Computed values

At the hybrid DFT (HSE06) level, Sb3AsS6 (P21/m) shows a theoretical bandgap of 0.83 eV.
At the DFT (r2SCAN) level, monoclinic ytterbium oxyhydroxide shows a splitting between the top valence band and the next same-spin band of 0.00 eV.